Simulation summary

Q: What does scalar-relativistic r2SCAN give for an isolated neutral Xe–Tl atom pair (lowest electronic state found, unrestricted calculation)?
A: The ⟨S²⟩ value at R = 1.5 Å is 0.76, the ⟨S²⟩ value at R = 1.6 Å is 0.76, the ⟨S²⟩ value at R = 1.8 Å is 0.76, the ⟨S²⟩ value at R = 2 Å is 0.76, the ⟨S²⟩ value at R = 2.2 Å is 0.76 and the ⟨S²⟩ value at R = 2.4 Å is 0.75.

Q: What does scalar-relativistic r2SCAN give for an isolated pair of neutral Ne and Mn atoms (lowest electronic state found, spin-unrestricted)?
A: The ⟨S²⟩ value at R = 0.9 Å is 0.76, the ⟨S²⟩ value at R = 1 Å is 3.77, the ⟨S²⟩ value at R = 1.1 Å is 3.77, the ⟨S²⟩ value at R = 1.2 Å is 3.77, the ⟨S²⟩ value at R = 1.3 Å is 3.80 and the ⟨S²⟩ value at R = 1.4 Å is 8.81.

Task: estimate the scalar-relativistic r2SCAN result for an isolated pair of neutral Br and Xe atoms (lowest electronic state found, spin-unrestricted).
Answer: ⟨S²⟩ value at R = 0.3 Å 3.76, ⟨S²⟩ value at R = 0.35 Å 0.76, ⟨S²⟩ value at R = 0.4 Å 0.75, ⟨S²⟩ value at R = 0.45 Å 0.75, ⟨S²⟩ value at R = 0.5 Å 15.75 and ⟨S²⟩ value at R = 0.6 Å 8.76

Task: estimate the scalar-relativistic r2SCAN result for an isolated neutral Si–Tl atom pair (lowest electronic state found, unrestricted calculation).
Answer: ⟨S²⟩ value at R = 2 Å 3.76, ⟨S²⟩ value at R = 2.2 Å 3.76 and ⟨S²⟩ value at R = 2.4 Å 3.75

Task: estimate the scalar-relativistic r2SCAN result for an isolated pair of neutral Ti and Tl atoms (lowest electronic state found, spin-unrestricted).
Answer: ⟨S²⟩ value at R = 2.2 Å 8.76 and ⟨S²⟩ value at R = 2.4 Å 8.76

Q: What does scalar-relativistic r2SCAN give for an isolated pair of neutral C and Os atoms (lowest electronic state found, spin-unrestricted)?
A: The ⟨S²⟩ value at R = 1.1 Å is 2.01, the ⟨S²⟩ value at R = 1.2 Å is 2.01, the ⟨S²⟩ value at R = 1.3 Å is 2.01, the ⟨S²⟩ value at R = 1.4 Å is 2.01 and the ⟨S²⟩ value at R = 1.5 Å is 2.02.

Task: estimate the scalar-relativistic r2SCAN result for an isolated neutral Li–Ge atom pair (lowest electronic state found, unrestricted calculation).
Answer: ⟨S²⟩ value at R = 0.3 Å 0.76, ⟨S²⟩ value at R = 0.35 Å 0.76, ⟨S²⟩ value at R = 0.4 Å 0.76, ⟨S²⟩ value at R = 0.45 Å 0.76, ⟨S²⟩ value at R = 0.5 Å 0.76 and ⟨S²⟩ value at R = 0.6 Å 0.76

Q: What does scalar-relativistic r2SCAN give for an isolated neutral Fe–Ni atom pair (lowest electronic state found, unrestricted calculation)?
A: The ⟨S²⟩ value at R = 2 Å is 6.11.